Simulation summary

We ran PBEsol on HSE06 geometries on interstitial Fe in 4H-SiC in P63mc (4H polytype, charge 0, spin 1, about C3v symmetry, nucleus: Si with 4 C at 1.84 to 1.88 Å, 3.67 Å from the atom with the most spin) and found that its net spin on the atom (in its Voronoi cell) is 0.025 electrons.
When an O atom (neighbours Ga at 1.89 Å (which has 4 O), Zn at 2.10 Å (4 O), In at 2.24 Å (6 O), In at 2.27 Å (6 O)) in amorphous InGaZnO_x (In/Ga/Zn molar ratio 5/1/3) (undefected host, quenched structure no. 3, broadening width 1 eV, energies corrected to reproduce the experimental peak in ZnO) is calculated with LAK with a full core hole on r2SCAN geometries (remark: such values missed their lab check; a learned potential made the glass), the onset of the O K-edge absorption (where the cross-section reaches 0.25 Mb) is 531.99 eV, the centroid of the O K-edge absorption (over 528 to 548 eV) is 538.21 eV, the peak energy of the O K-edge absorption (1st of 2 peaks) is 534.7 eV and the peak energy of the O K-edge absorption (2nd of 2 peaks) is 538.4 eV.
When niobium nitride (NbN) in Fm-3m (stretched along [100], otherwise unconstrained) is calculated with RPBE (remark: in r2SCAN the structure is unstable, or nearly so, even before it's strained), the true tensile stress (at 15% tensile strain) is 24.6 GPa.
When the Be + Mn system (two neutral atoms in free space) (lowest-energy electronic solution found, head-on encounter, energy as E_CM) is calculated with scalar-relativistic ωB97M-V (remark: not checked against measurements), the distance of closest approach (at 1000 eV) is 0.2878 Å and the distance of closest approach (at 3000 eV) is 0.1709 Å.
When an O atom (in CHCl2HfO2; bonded to C and Hf; one of 2 alike) of the adsorbed product of the step O-HfCl3* + HCOOH → O-HfCl2(O2CH)* + HCl (earlier: HfCl4 binds at O-H and loses Cl as HCl) on silanol-terminated SiO2 (α-cristobalite, (101) face) with 4.9 single ≡Si–OH sites per nm² (θ = 0.61 nm⁻²) is calculated with HSE06 ΔSCF on r2SCAN+rVV10 geometries (remark: its lab check passed, but had no case like this; the product may have lower forms), the core-level O 1s binding energy (from the vacuum level of the adsorbate-free surface, calibrated to one measured line) is 538.55 eV and the core-level O 1s binding-energy shift (relative to the substrate's own line) is 0.59 eV.
When the reaction Ti(NH2)Br3* → Ti(HBr)(NH)Br2* on N/Ti-terminated TiN(100) is calculated with harmonic transition-state theory on RPBE//rev-vdW-DF2, the log10 of the forward rate constant in s⁻¹ (200 °C) is -9.9, the log10 of the forward rate constant in s⁻¹ (300 °C) is -5.5, the log10 of the forward rate constant in s⁻¹ (400 °C) is -2.5 and the log10 of the backward rate constant in s⁻¹ (300 °C) is 12.1.
When a free-standing (010) film of 2 cation layers cut from polar orthorhombic (Pca21) ZrO2 (polar axis c, with 2 H2O taken up on each face per 27 Å² cell) is calculated with PBEsol on r2SCAN+rVV10 geometries (remark: the same calculation in r2SCAN+rVV10 missed its lab check; rough, as the bare film leaves this phase), the energy change from the bare film (per H2O taken up, negative if favorable) is -1.171 eV.
We ran optB88-vdW//rev-vdW-DF2 on Hacac adsorbed on Si-terminated PtSi(011) (axes b < a < c) (Hacac: acetylacetone (enol)) (remark: the same calculation in rev-vdW-DF2 missed its lab check on binding energies) and found that its harmonic free energy of adsorption at 10 Pa (200 °C) is -0.60 eV, its harmonic free energy of adsorption at 10 Pa (300 °C) is -0.31 eV and its harmonic free energy of adsorption at 10 Pa (400 °C) is -0.02 eV.
We ran HSE06 on free-standing monolayer MoS2 (2H) under 2% biaxial compression and found that its calculated band gap is 2.50 eV.
We ran HSE06 on r2SCAN geometries on an In atom (bonded to 6 O; 3.18 Å from the defect) at interstitial H (charge -1; as a hydroxyl; nearest metals Zn at 2.1 Å, In at 2.5 Å, In at 2.5 Å, In at 2.6 Å and In at 3.2 Å) in In-Zn-O in the amorphous phase (In:Zn at. ratio 5:1) (remark: such values missed their lab check, which had only other elements; a learned potential made the glass; it may ionize in a larger cell; metals trap two of the electrons, and in HSE06 such forms are almost never as stable as charge +1) and found that its quadrupole coupling C_Q of ¹¹⁵In is -140 MHz.
We ran rev-vdW-DF2//r2SCAN+rVV10 on NiCp2 adsorbed on bare Si(100), with buckled dimers (p(2×2)) (coverage 0.85 per nm², intact) (remark: the same calculation in r2SCAN+rVV10 missed its lab check; partly dissociated, with a bond stretched by over 18%) and found that its adsorption energy (negative if bound) is -2.66 eV.
We ran PBEsol on W on Al's site in Al3Zr in I4/mmm (the 4d Al site, D023 structure) (remark: not checked against measurements) and found that its formation energy relative to that of W's most stable site (extreme Al-rich limit, where a native defect costs no energy) is 2.43 eV, its formation energy relative to that of W's most stable site (extreme Zr-rich limit, where a native defect costs no energy) is 0.07 eV and its formation energy relative to that of W's most stable site (chemical potentials midway between their two extremes) is 0.70 eV.